First-principles data

| formula | case | functional | remark | zinc-67 quadrupolar coupling C_Q [MHz] |
|---|---|---|---|---|
| amorphous InGaZnO₄ quenched at 270 K/ps | Zn atom (bonded to 3 O and 1 H; to 4 O without the defect; 1.76 Å from the defect) at an O vacancy holding one H (charge +1; as H on metal; the missing O was bonded to 1 In and 3 Zn; nearest metals Zn at 1.9 Å, Zn at 1.9 Å, Zn at 2.3 Å, In at 2.4 Å and Ga at 3.6 Å) | HSE06 on r2SCAN geometries | such values missed their lab check; a learned potential made the glass | 19.6 |